Calculated properties

With SevenNet-0 (machine-learned potential), we obtain for monoclinic Ti4N4SO (No. 8) a Debye characteristic temperature from elastic data of 336.0 K.
With DFT (PBEsol), we obtain for LaZnGe (I-4m2) a Debye characteristic temperature from elastic data of 331.4 K.
With DFT (r2SCAN), we obtain for Zr6C3O2 (C2/m) a Debye characteristic temperature from elastic data of 574.7 K.
Calculations on orthorhombic ZrHf2S (No. 63) with DFT (r2SCAN) yield a Debye characteristic temperature from elastic data of 305.6 K.